DFT results

CaAuSi (space group Pmma) / HSE (remark: doubtful) / density of states N(E) averaged over approximately EF ± 0.2 eV: 0.209 states/eV per atom
GaAl2PBi2 (space group Imm2) / r²SCAN / volume per atom: 28 Å3/atom
ordered Mg₀.₅Hg₀.₅Se (space group C2/m) / SG4 / enthalpy of formation: -0.6 eV per atom
CuAuZrHf (space group Cmm2) / SevenNet-0 (machine-learned potential) / volume per atom: 18 Å3/atom
Ga₁₂Ru₃Fe (space group Amm2), +2.4% equibiaxial strain in (001) / evGW0@r²SCAN / calculated Eg^dir: 0.407 eV
CuNiScLa (space group Amm2), lattice parameters set to LaYNiCu values / v2-sregTM / density of states N(E) averaged over approximately EF ± 0.2 eV: 0.956 states/eV per atom
LaScS2 (space group P4/mmm) / SOGGA11 (remark: without LO-TO splitting) / highest-frequency Γ mode without LO–TO splitting: 385 1/cm
BaHfV2O8 (space group P-3m1) / r²SCAN / electron band mass: 1.21 m_e